Computed values

Within HSE06 ΔSCF on r2SCAN+rVV10 geometries, a Si atom (bonded to 2 H and 2 N, and to N of the surface) of intact adsorbed SiH2(NEt2)2 on bare (0001) β-Si3N4 (surface concentration Γ = 0.67 nm⁻²) (remark: not checked against measurements; the surface is metastable, as it has a lower form; partly dissociated, with a bond stretched by over 18%; at best metastable, as a reacted form is lower) is found to have a Si 2p3/2 core-level shift (CLS) vs. gas-phase BDEAS Si bonded to 2 H and 2 N of 0.65 eV.
Within r2SCAN ΔSCF on r2SCAN+rVV10 geometries, a Si atom (bonded to 2 N and 2 C) of intact adsorbed SiMe2(NMe2)2 on bare Pt(111) (coverage 0.94 per nm²) (remark: not checked against measurements) is found to have a core-level Si 2p3/2 binding-energy shift (relative to Si bonded to 2 N and 2 C in gaseous SiMe2(NMe2)2, after adding the adsorbate-free surface's work function) of 1.44 eV, an initial-state part of the Si 2p3/2 shift (relative to Si bonded to 2 N and 2 C in gaseous SiMe2(NMe2)2, after adding the adsorbate-free surface's work function) of 3.37 eV and a final-state (screening) part of the Si 2p3/2 shift (relative to Si bonded to 2 N and 2 C in gaseous SiMe2(NMe2)2, after adding the adsorbate-free surface's work function) of -1.93 eV.
A Si atom (in SiH; bonded to H, and to 4 Mo of the surface) of reacted SiH3 (split into SiH (on Mo) and 2 × H (on Mo)) on bare Mo(110) (coverage 0.89 per nm²) was studied in r2SCAN ΔSCF on r2SCAN+rVV10 geometries (remark: not checked against measurements; other products may be lower), where its XPS chemical shift of Si 2p3/2 vs. Si bonded to 4 H in SiH4(g) (adsorbate-free surface work function added) equals -3.93 eV, its initial-state Si 2p3/2 binding energy shift (vs. Si bound to 4 H in gaseous SiH4, work function of the adsorbate-free surface added) equals 0.21 eV and its final-state (FS) term of the Si 2p3/2 CLS (ref. Si bound to 4 H in SiH4 gas, adsorbate-free surface WF added) equals -4.14 eV.
A Si atom (in ClH2Si; bonded to 2 H and Cl, and to 2 Cu of the surface) of reacted SiH2Cl2 (split into ClH2Si (on Cu) and Cl (on Cu)) on clean (100) surface of copper (surface concentration Γ = 0.99 nm⁻²) was studied in RPBE ΔSCF on r2SCAN+rVV10 geometries (remark: not checked against measurements; other products may be lower), where its work-function-corrected Si 2p3/2 BE shift (adsorbate-free surface Φ added) relative to Si coordinated by 2 H and 2 Cl in gas-phase SiH2Cl2 equals -3.91 eV.
Within HSE06 ΔSCF on r2SCAN+rVV10 geometries, a Si atom (bonded to 2 H and 2 N, and to O of the surface) of intact adsorbed SiH2(NMe2)2 on bare α-Al2O3(0001) (coverage 0.73 per nm²) (remark: not checked against measurements; partly dissociated, with a bond stretched by over 18%; a bond of the surface opens) is found to have a core-level Si 2p3/2 binding-energy shift (relative to Si bonded to 2 H and 2 N in gaseous SiH2(NMe2)2) of 0.27 eV.
A Si atom (bonded to 3 H and N, and to 2 O of the surface) of intact adsorbed trisilylamine on hydroxylated monoclinic ZrO2(-111), with 4.5 bridging OH per nm² (coverage 0.75 per nm²) was studied in PBEsol ΔSCF on r2SCAN+rVV10 geometries (remark: not checked against measurements), where its Si 2p3/2 core-level shift (CLS) referenced to Si coordinated by 3 H and N in gas-phase SiH3(NSi2H6) equals -1.66 eV.
A Si atom (in C4H12NSi; bonded to N and 2 C, and to C of the surface) of reacted SiMe3(NMe2) (split into C4H12NSi (on C) and CH3 (on C)) on clean diamond C(100)(2×1), symmetric-dimer reconstruction (surface concentration Γ = 0.99 nm⁻²) was studied in HSE06 ΔSCF on r2SCAN+rVV10 geometries (remark: not checked against measurements; other products may be lower), where its Si 2p3/2 binding energy shift with respect to Si bound to one N and 3 C in gaseous (dimethylamino)trimethylsilane equals 0.48 eV.
A Si atom (in C2H6ClO3Si; bonded to O, C and Cl, and to O of the surface) of the adsorbed product of the step O-SiMe2Cl* + O3 → O-SiMeCl(OOOMe)* (earlier: SiMe2Cl2 binds at O-H and loses Cl as HCl) on α-cristobalite SiO2(101) with 4.9 single silanols per nm² (coverage 0.61 per nm²) was studied in r2SCAN ΔSCF on r2SCAN+rVV10 geometries (remark: not checked against measurements; the product may have lower forms), where its core-level Si 2p3/2 binding-energy shift (relative to Si bonded to 2 C and 2 Cl in gaseous SiMe2Cl2) equals 0.14 eV, its initial-state part of the Si 2p3/2 shift (relative to Si bonded to 2 C and 2 Cl in gaseous SiMe2Cl2) equals 0.58 eV and its final-state (screening) part of the Si 2p3/2 shift (relative to Si bonded to 2 C and 2 Cl in gaseous SiMe2Cl2) equals -0.44 eV.
Within HSE06 ΔSCF on r2SCAN+rVV10 geometries, a Si atom (in C3H9Si; bonded to 3 C, and to O of the surface) of reacted SiMe3F (split into C3H9Si (on O) and F (on Hf)) on hydroxylated monoclinic HfO2(-111), with 2.3 terminal OH and 2.3 bridging OH per nm² (coverage 0.76 per nm²) (remark: not checked against measurements; other products may be lower) is found to have a core-level Si 2p3/2 binding-energy shift (relative to Si bonded to F and 3 C in gaseous SiMe3F) of -0.59 eV.
Within HSE06 ΔSCF on r2SCAN+rVV10 geometries, a Si atom (in Cl5Si2; bonded to 3 Cl and Si) of the adsorbed product of the step O-H* + Si2Cl6 → O-Si(SiCl3)Cl2* + HCl (SiCl3 = trichlorosilyl) on Ge(100)-2×1 surface saturated with H–Ge–Ge–OH dimers, all oriented the same way within a row (surface concentration Γ = 0.78 nm⁻²) (remark: not checked against measurements; the product may have lower forms) is found to have a chemical shift ΔE_b of the silicon 2p3/2 binding energy relative to silicon bonded to 3 chlorine atoms and to silicon in Si2Cl6 vapour of -1.29 eV.
A Si atom (in Cl5Si2; bonded to 3 Cl and Si) of the adsorbed product of the step O-H* + Si2Cl6 → O-Si(SiCl3)Cl2* + HCl (SiCl3 = trichlorosilyl) on OH/H2O-terminated GaN(0001) (3:1, one adsorbate on each top Ga atom) (surface concentration Γ = 0.95 nm⁻²) was studied in PBEsol ΔSCF on r2SCAN+rVV10 geometries (remark: not checked against measurements; the slab has an unscreened polarization field; the surface is metastable, as it has a lower form; the product may have lower forms), where its chemical shift ΔE_b of the silicon 2p3/2 binding energy relative to silicon bonded to 3 chlorine atoms and to silicon in Si2Cl6 vapour equals -1.72 eV.
Within PBEsol ΔSCF on r2SCAN+rVV10 geometries, a Si atom (in ClH2Si; bonded to 2 H and Cl, and to Ge of the surface) of reacted SiH2Cl2 (split into ClH2Si (on Ge) and Cl (on Si)) on (100)-oriented Si0.5Ge0.5 with a bare surface (tilted dimers, p(2×2) superstructure) (surface concentration Γ = 0.82 nm⁻²) (remark: not checked against measurements; one random arrangement of the alloy; other products may be lower) is found to have a Si 2p3/2 XPS chemical shift vs. Si bonded to 2 H and 2 Cl in SiH2Cl2 vapor of -2.91 eV.